Computed values

At the r2SCAN with HSE06 band edges level, antisite Ga on the S sublattice in chalcopyrite silver gallium sulfide [I-42d, no. 122] (at the allowed chemical potentials that minimize its formation energy) (remark: further charges may be stable) shows a formation energy with the Fermi level at midgap of 2.53 eV.

According to r2SCAN with HSE06 band edges, antisite Ga on the Cu sublattice in AgCuGa2Se4 [I-4, no. 82] (at the allowed chemical potentials that minimize its formation energy) (remark: further charges may be stable) has a formation energy with the Fermi level at midgap of 0.80 eV.

At the r2SCAN+rVV10 with HSE06 band edges level, a Si dopant on a Ga site in CuGaTeSe [Cc, no. 9] (at the allowed chemical potentials that minimize its formation energy) (remark: further charges may be stable) shows a formation energy with the Fermi level at midgap of 0.81 eV.

According to r2SCAN with HSE06 band edges, antisite Sr on the Cu sublattice in SrCuSeF [P4/nmm, no. 129] (at the allowed chemical potentials that minimize its formation energy) has a formation energy with the Fermi level at midgap of 3.99 eV.